Computed values

According to r2SCAN-D4//ωB97X-D3(BJ) (ωB97X-V for some structures), the gas-phase silylation reaction MoCl5 + SiH4 → Mo(SiH3)Cl4 + HCl (remark: not checked against measurements) has an activation enthalpy at 298 K (from separated reactants, doublet path) of 74.5 kJ/mol. According to r2SCAN with HSE06 band edges, Ru_{Sc} in ordered Sc0.125Al0.875N (space group Cm) (ordered alloy, at the chemical-potential limit that minimizes the defect formation energy, μ_Ru = 0 eV and μ_Sc = -3.33 eV referenced to the elements) (remark: the host itself is unstable; the chemical potentials are unsure; an unsure finite-size correction; not checked against measurements) has a formation energy with Fermi level at valence band top (charge +3) of -1.89 eV, a formation energy with Fermi level at valence band top (charge -3) of 16.94 eV and a formation energy with Fermi level at valence band top (charge -4) of 23.14 eV. At the LAK on r2SCAN geometries level, Ge-substituted beta-Ga2O3 (C2/m, Ga-site fraction 2.5%, dopant concentration 9.5×10²⁰ cm⁻³) (ordered array of neutral impurities, 4 nearest-neighbor O, pure host's r2SCAN lattice, local symmetry Cs, spin-orbit coupling neglected) (remark: the same calculation in HSE06 missed its lab check; another form is close in energy, and other methods may prefer it) shows a Fermi level above the valence band edge of 4.192 eV, a rise of the absorption edge of 0.950 eV, an optical effective mass of the electrons of 0.428 m_e and a unscreened plasma energy of 1.75 eV. At the ωB97X-D3(BJ) level, gaseous c-C4H8 (name: cyclobutane) shows a zero-point energy of 3.042 eV.